Simulation summary

When Cuᵢ-B_Si in α-quartz silicon dioxide (charge -1, spin 1/2, about C2 symmetry, nucleus: O with 2 Si at 1.59 to 1.65 Å, 3.57 Å from the atom with the most spin, mean of 2 alike) is calculated with HSE06 (remark: this charge is never the stable one), the isotropic ¹⁷O hyperfine coupling a is -10.8 MHz, the axial ¹⁷O hyperfine coupling b (A∥ = a + 2b) is -1.82 MHz, the quadrupole coupling eQVzz/h of ¹⁷O is -5.48 MHz, the field-gradient asymmetry η is 0.41, the net spin on the atom (in its Voronoi cell) is 0.012 electrons and the net s spin on the atom (in its PAW sphere) is 0.001 electrons.

When the Al_Hf defect in monoclinic hafnium dioxide in P2₁/c (charge 0, spin 1/2, about C1 symmetry, nucleus: O with 1 Al at 1.93 Å and 2 Hf at 2.02 to 2.04 Å, 2.66 Å from the atom with the most spin) is calculated with PBEsol on HSE06 geometries (remark: a lower, rearranged state exists), the isotropic ¹⁷O hyperfine coupling a is -1.83 MHz, the axial ¹⁷O hyperfine coupling b (A∥ = a + 2b) is -8.16 MHz, the quadrupole coupling eQVzz/h of ¹⁷O is -0.32 MHz and the net spin on the atom (in its Voronoi cell) is 0.050 electrons.

When V_Al-Cl_O in α-aluminium oxide in R-3c (charge +1, spin 1/2, about C1 symmetry, nucleus: O with 4 Al at 1.87 to 2.00 Å, 2.33 Å from the atom with the most spin) is calculated with DD-PBE0 on HSE06 geometries (remark: the ground state is unsure), the isotropic ¹⁷O hyperfine coupling a is -16.7 MHz, the axial ¹⁷O hyperfine coupling b (A∥ = a + 2b) is -11.3 MHz, the quadrupole coupling eQVzz/h of ¹⁷O is 2.31 MHz and the net spin on the atom (in its Voronoi cell) is 0.061 electrons.